DFT results

DFT (r2SCAN) run on Hf4CO (P21/c), interstitial Se finished: binding energy E_b of one inserted Se atom = -0.32 eV, relaxation volume of one Se interstitial = 17.9 Å^3, change in total cell magnetisation on addition of one selenium atom = 0.00 μ_B